DFT results

## CaZrPb2O6 (P4mm)
SCAN results
formation energy: -2.28 eV/atom

## silver gallium selenide (AgGaSe2) (P3m1, no. 156)
r²SCAN results
formation energy: -0.38 eV/atom
observed: AgGaSe2 (I-42d): formation enthalpy -239.4 kJ/mol, or -0.6203 eV/atom (298 K, EMF)

## SrCoIn (Pnma, no. 62)
GGA-PBEsol results
elastic Debye temperature: 221.4 K

## CrRh12Zn3 (P4/mmm, no. 123), in the unit cell of CrPt12Zn3
HSE results
calculated band gap: 0.00 eV

## Ba2Cu2NiO2Se2 (I4/mmm)
SevenNet-l3i5 (machine-learned potential) results
remark: without LO-TO splitting
highest zone-center phonon frequency: 392 cm-1

## AgCu3Bi3 (I4mm)
GGA-PBEsol results
formation energy: 0.19 eV/atom

## Ni3Pd (I4/mmm)
MACE-MPA-0 (machine-learned potential) results
shear modulus (Hill average): 85.51 GPa
Young's modulus (Hill average): 223.6 GPa
elastic constant C11: 263.8 GPa
elastic constant C12: 159.4 GPa
elastic constant C13: 157.3 GPa
elastic constant C33: 264.0 GPa

## Fe6Co (R-3m, no. 166)
MACE-MPA-0 (machine-learned potential) results
shear modulus (Hill average): 102.9 GPa
Young's modulus (Hill average): 266.0 GPa
elastic constant C11: 373.9 GPa
elastic constant C12: 147.7 GPa
elastic constant C13: 121.7 GPa
elastic constant C33: 389.4 GPa

## Ir4In3Sn3 (P2/m, no. 10)
r²SCAN results
mean distance from the Sn site to its first shell of neighbours: 2.940 Å

## Cs2KInF6 (Fm-3m, no. 225), in the unit cell of Cs2KNiF6
TPSS results
calculated band gap: 6.45 eV

## Ti3S5Te (P31m, no. 157)
r2SCAN+D3(BJ) results
volume: 20.7 Å³/atom

## Hf3TiSe8 (R-3m, no. 166)
BEEF-vdW results
formation energy: -1.26 eV/atom

## CsReF6 (R-3, no. 148)
r²SCAN results
net magnetic moment: 0.25 μB/atom

## BaMnP (P4/nmm)
MS2 results
remark: doubtful: it includes the strain energy of another functional's geometry
formation energy: -0.69 eV/atom

## AuBi (P4/mmm, no. 123)
GGA-PBEsol results
density of states within about 0.2 eV of the Fermi level: 0.417 states/eV per atom
mean Fermi velocity: 11.16 10⁵ m/s

## Cu2InAlO4 (P2/m, no. 10)
HSE results
calculated smallest direct gap: 2.218 eV

## Ti5Pb (Cmmm)
r²SCAN results
formation energy: -0.09 eV/atom

## In2Sn (Fm-3m, no. 225), in the unit cell of In2Ge
DFT-LDA results
remark: doubtful
density of states within about 0.2 eV of the Fermi level: 0.200 states/eV per atom

## Al3AuO6 (P-1, no. 2), external pressure of 2 GPa
SCAN+rVV10 results
hole mass (harmonic mean over directions): 2.082 m_e

## Ti3ZrS3Se5 (Cm), at 8 GPa
OFR2 results
remark: doubtful: the average over energy may be far from the value at the Fermi level itself, and can even change the other way
density of states within about 0.4 eV of the Fermi level: 0.271 states/eV per atom

## CoPtNi2Si4 (I4mm), +1.2% biaxial strain in the (001) plane
r2SCAN+rVV10+SOC results
volume: 12.0 Å³/atom

## Pb4Cu4TeSSe4 (P-1), -2.4% biaxial strain in the (100) plane
MACE-MPA-0 (machine-learned potential) results
volume: 24.1 Å³/atom

## BaSrPb (P4/nmm, no. 129)
HSE results
volume: 44.0 Å³/atom

## Ca2Ni4AgBi3 (P-4m2)
PET-OMat-S (machine-learned potential) results
formation energy: -0.19 eV/atom